{"compound": "monoclinic Sr2ZnCd3Sn2Si2", "space_group": "C2, monoclinic", "system": "on the lattice of Sr2ZnCd3Ge2Si2", "method": "r2SCAN", "density of states N(E) averaged over approximately EF ± 0.2 eV [states/eV per atom]": 0.181}
{"compound": "monoclinic InSbS4", "space_group": "P2/m, monoclinic", "system": "-0.5% uniaxial strain along [010]", "method": "rVV10", "wavenumber of the lowest-lying optical phonon at the Brillouin zone centre (negative if imaginary) [cm^-1]": 64.22}